Calculated properties

compound	space group	case	theory	remark	result
CaNbO3	Pnma, no. 62	-	DFT (PBEsol)	-	ΔHf -2.90 eV atom⁻¹
CuGaSi2P4(211) slab	I-42m, no. 121	-	r2SCAN+rVV10	-	specific surface energy 1.21 J/m2
CsTh6Al7Sn2Si9	P-6m2, no. 187	-	DFT (r2SCAN)	-	ΔHf -0.44 eV atom⁻¹
NdCuBi2(111) slab	P4/nmm, no. 129	-	r2SCAN+rVV10	-	specific surface energy 0.85 J/m2
Ge5O(AsO4)6	R-3, no. 148	-	r2SCAN+rVV10, averaged at 300 K	-	average hole effective mass 4.74 m₀
Al4Mo2O9	P-3c1	carriers: electrons	HSE06 with spin-orbit coupling where it matters, at 300 K	without spin-orbit coupling	HSE06 electron DOS mass 8.62 m₀
LiOH	P4/nmm, no. 129	-	hybrid DFT (HSE06)	-	calculated energy gap 6.11 eV
Cs2BaO2	R-3m, no. 166	-	r2SCAN+rVV10	-	calculated density 5.30 g cm⁻³; energy relative to competing phases 8 meV atom⁻¹; cohesion energy 3.74 eV atom⁻¹
Li3Sr3MgGa5Al8N16	P1, no. 1	-	DFT (r2SCAN)	-	modulus of rigidity 83 GPa; elastic modulus 206 GPa
SrLa2Y2Al2SiO12	I41/acd	-	hybrid DFT (HSE06)	-	ΔHf -3.40 eV atom⁻¹
Ca3CdO4	Pm-3m, no. 221	-	hybrid DFT (HSE06)	-	cell volume per atom 13.6 A^3/atom
Ca4Ni3V(P2O7)4	P1, no. 1	-	r2SCAN+U	-	cell volume per atom 11.4 A^3/atom
Rb2NaGdH6	Fm-3m, no. 225	-	DFT (r2SCAN)	-	calculated density 3.16 g cm⁻³; cohesion energy 2.39 eV atom⁻¹
Ti15Mo5N19	P4/m, no. 83	-	DFT (r2SCAN)	-	largest local moment 0.59 μB; saturation magnetization 0.00 T; absolute spin polarisation at the Fermi level 0.00 %; lowest energy among non-FM spin configurations, referenced to FM -26 meV per magnetic atom
HgTiO3	R3c, no. 161	-	r2SCAN+rVV10	-	net magnetization 0.00 Bohr magnetons per atom
Ca5Ag12CdTe12	P-1, no. 2	-	an optimally tuned hybrid (PBE-based)	-	tuned short-range Fock exchange fraction α 32.3 %; Wannier function spread (tuning orbital) 3.19 Å²
luzonite-type InGa3N4	-	-	a calculation of effective masses (r2SCAN on HSE06's structure, without spin-orbit coupling)	-	absolute CBM offset between spin channels 0.00 eV; splitting between the lowest and next conduction bands at the conduction band minimum 2.34 eV; minimum splitting between the top two valence bands near the VBM 0.00 eV; hole effective mass in the lightest direction 1.12 m₀; highest hole effective mass in any crystal direction 1.12 m₀; absolute VBM offset between spin channels 0.00 eV
V2Mo3O12	P1, no. 1	-	r2SCAN+U	-	ΔHf -2.12 eV atom⁻¹
KScIr5Ge2	P4/mmm	-	DFT (r2SCAN)	-	ΔHf -0.43 eV atom⁻¹
Ni7CuGe2Si2	Pm, no. 6	-	DFT (r2SCAN)	-	calculated density 8.32 g cm⁻³; energy relative to competing phases 44 meV atom⁻¹; cohesion energy 4.80 eV atom⁻¹; DOS at EF 0.44 per eV per atom
W3Pt2C2	P63/mmc, no. 194	-	DFT (r2SCAN)	-	net magnetization 0.00 Bohr magnetons per atom
BiInF6(01-12) slab	R-3, no. 148	-	HSE06, as a correction to r2SCAN+rVV10	-	HSE06 depth of the valence band maximum below the vacuum level 8.41 eV; hybrid-functional (HSE06) electron affinity at the most stable facet 2.66 eV
NiPtBe2	Fm-3m	-	DFT (r2SCAN)	-	net magnetization 0.00 Bohr magnetons per atom
CuHfNSe	R-3m	-	hybrid DFT (HSE06)	-	cell volume per atom 15.2 A^3/atom
AgC4N3	Ima2	-	hybrid DFT (HSE06)	-	calculated energy gap 4.67 eV
TaIr7	P4/mmm	-	DFT (r2SCAN)	-	cell volume per atom 14.5 A^3/atom
NaUVO6	P21/c, no. 14	-	DFT (r2SCAN)	-	calculated density 5.21 g cm⁻³; energy relative to competing phases -10 meV atom⁻¹; cohesion energy 5.99 eV atom⁻¹
Pr3CBr5	C2/m, no. 12	neutral point defect V_Pr, Pr-rich	r2SCAN+rVV10	-	formation energy E_f 3.27 eV
Cd2SiSeF6(100) slab	I-42d, no. 122	-	DFT (r2SCAN)	perhaps lowered by a distortion	specific surface energy 0.39 J/m2
Pb13TcS14	R-3	(01-12) surface	r2SCAN+rVV10	-	specific surface energy 0.48 J/m2
Ir2Mo3O12	R-3c, no. 167	-	r2SCAN+U	-	net magnetization 0.00 Bohr magnetons per atom
Cu2SiO3	P2221	-	DFT (r2SCAN)	-	ΔHf -1.63 eV atom⁻¹